Simulation summary

r²SCAN run on monoclinic In2Al3P3As2 (space group Cm) finished: computed E_g = 1.69 eV
PBEsol run on monoclinic HfTa2TiO8 (space group Cm), neutral O monovacancy (VO) (site 7 of 8), 36-atom simulation cell (remark: doubtful: the average over energy may be far from the value at the Fermi level itself, and can even change the other way) finished: N(E) within ~0.4 eV of E_F = 0.289 states/eV per atom
r2SCAN-L run on CdSn3Se4 (space group R-3m), neutral Cu interstitial, 32-atom cell, from the pure elements (remark: doubtful: it includes the strain energy of another functional's geometry) finished: formation enthalpy = 1.22 eV
HSE12s run on tetragonal ScFeSi(100) (space group P4/nmm), 9.7 Å thick film finished: magnetization M = 0.75 μ_B/atom
PBEsol run on monoclinic Al2Si2O7 (space group C2/m) (remark: without LO-TO splitting) finished: highest phonon wavenumber at q = 0 (without LO–TO splitting) = 1216 cm-1
SCAN+rVV10 run on CaNiGe (space group P4/nmm), (100) surface, 10.3 Å film finished: workfunction = 3.37 eV
PBEsol run on dimolybdenum carbide, (11-20)-oriented film, roughly 10 Å in thickness, outermost Mo sites occupied by Cr finished: workfunction = 4.34 eV
r2SCAN+D4 run on rhombohedral Mg2Cd3S3Se2 (space group R3m) finished: directional harmonic mean hole mass ⟨1/m_h*⟩⁻¹ = 0.440 m0
r²SCAN run on monoclinic Cd3Zn3S4Se2 (space group C2) finished: electron effective mass = 0.15 m0
HSE06 run on tetragonal La2Pt2Au (space group P4/mbm), neutral La monovacancy (VLa), 30-atom simulation cell finished: N(E) within ~0.4 eV of E_F = 0.401 states/eV per atom
r²SCAN run on AgInSe2 (space group Pna21), (010) surface, 8.5 Å film finished: ionisation energy = 5.81 eV
HISS run on W3MoC4 (space group P-6m2) finished: N(E) within ~0.4 eV of E_F = 0.098 states/eV per atom
r²SCAN run on hexagonal BaSi4O9 (space group P-6c2), substitutional Cu on the Si site (CuSi) (6-fold site), site fraction 1/8 finished: computed widest gap in the density of states around E_F = 3.929 eV, computed HOMO-LUMO energy gap ΔE_HL = 0.000 eV
PBEsol run on MoIr, (110) film, about 10 Å thick ({100} on the underlying cubic axes), with Rh for the outermost Ir finished: N(E) within ~0.2 eV of E_F = 1.000 states/eV per atom
HSE06 run on TiWMoAl9 (space group Fmm2) finished: N(E) within ~0.4 eV of E_F = 0.262 states/eV per atom
LDA run on Ca2RhIn3 (space group P63/mmc), neutral Ca vacancy, 36-atom cell, from the pure elements (remark: doubtful: it includes the strain energy of another functional's geometry) finished: formation enthalpy = 2.58 eV
HSEsol run on monoclinic InAlS2(100) (space group C2), 5.0 Å thick film finished: computed minimum direct band gap = 3.606 eV
r²SCAN run on hexagonal Nb2Co3Sn(10-10) (space group P63/mmc), 4.3 Å thick film finished: magnetization M = 0.87 μ_B/atom
PBEsol0 run on cubic MgCd3S4 (space group P-43m) finished: bulk modulus K = 65 GPa
HSE06 run on tetragonal LaRu2GeP (space group I4mm), neutral La interstitial (La_{i}), 25-atom host supercell, chemical potentials taken from the elemental phases (remark: doubtful: it includes the strain energy of another functional's geometry) finished: formation enthalpy = 6.11 eV
HISS run on CoAgCu4 (space group P4mm), (110) surface, 3.7 Å film (remark: doubtful) finished: near-E_F spin polarization = 0.39 %
HSE06 run on rhombohedral SrPdNiZn (space group R3m), neutral antisite Pd on the Ni sublattice (PdNi), 32-atom host supercell, chemical potentials taken from the elemental phases (remark: doubtful: it includes the strain energy of another functional's geometry) finished: formation enthalpy = -1.13 eV
HISS+SOC run on monoclinic Mo5S3Se7 (space group Cm), freestanding sheet, N = 2 layers finished: computed minimum direct band gap = 1.800 eV
r²SCAN run on tetragonal TiIrCuAl6 (space group P4mm), neutral Al monovacancy (VAl) (next to 6 Al, 2 Cu and 2 Ir), 36-atom simulation cell finished: N(E) within ~0.4 eV of E_F = 0.413 states/eV per atom